Computed values

Within r²SCAN, KYBeF6 (P21/m) is found to have a density ρ of 3.54 g/cm3, a decomposition energy ΔE_d (compound minus competing phases) of -19 meV per atom and a crystal binding energy relative to isolated atoms of 5.45 eV atom⁻¹.
tetragonal ordered ZnSe0.8S0.2 (I-4) was studied in G0W0@r²SCAN (with r²SCAN's spin-orbit coupling added), where its calculated direct QP gap (G₀W₀+SOC) equals 2.74 eV and its calculated minimum direct gap minus fundamental gap from G0W0 with spin-orbit coupling equals 0.00 eV.
Within Boltzmann equation in r²SCAN, orthorhombic CdAlSbTe (Pca21) (temperature: 300) is found to have an isotropic average of the lattice thermal conductivity at 300 K at the r2SCAN level of 4.3 W/mK, a lattice thermal conductivity along the least conductive direction at 300 K (BTE, r2SCAN) of 3.82 W/mK, a ratio of κ_L in the most conductive direction to that in the least conductive at 300 K (Boltzmann transport, r²SCAN) of 1.33, a mean relative phonon linewidth at 300 K (BTE, r2SCAN) of 1.10 % and a wave-like tunneling fraction of the lattice thermal conductivity at 300 K from the Boltzmann transport equation with r2SCAN of 2.00 %.
orthorhombic Ta3Ir5 (Cmmm) was studied in HSE06, intrinsic part, bands filled at 300 K (remark: without its moments), where its spin-Hall conductivity (SHC) at the HSE06 level equals 242 ħ/e S/cm and its SHC for spin along the spin-current direction (HSE06) equals 55 ħ/e S/cm.